Ba₂GeO₄ (barium orthogermanate) [I4/mmm, No. 139], (001) slab, 12.9 Å slab by DFT-HSE06 → surface energy 0.30 J/m2
La8Ge3Se5 [R-3m], neutral Ge vacancy, 32-atom cell by r2SCAN+SOC → density of states within about 0.4 eV of the Fermi level 0.415 states/eV per atom
As₂PS₆ [P3̄1m, No. 162] by r2SCAN+D3(BJ) → volume 20.1 Å³/atom
Nb₂WSi₃Ge₃ [C2, No. 5] by DFT-HSE06 → volume 14.8 Å³/atom
MoPt₃Ni₃ [P6₃/m, No. 176] by DFT-r2SCAN → density of states within about 0.4 eV of the Fermi level 0.939 states/eV per atom
SrCaNi4Sn2 [P-6m2], Sb substituting for Sn, 1 in 8 by DFT-r2SCAN → lattice constant a 4.333 Å, lattice constant c 10.12 Å, mean distance from the doped site to its 6 nearest neighbours 2.519 Å, change in volume per atom -0.274 %
Sr₂Pd₄GeAs₃ [P4̄m2, No. 115], neutral Pd vacancy (site 1 of 3), 30-atom supercell, referenced to the pure elements by DFT-HSE06 (remark: doubtful: it includes the strain energy of another functional's geometry) → defect formation energy 1.50 eV
IrZn₁₅ [P6̄m2, No. 187] by DFT-PBEsol → density of states within about 0.4 eV of the Fermi level 0.233 states/eV per atom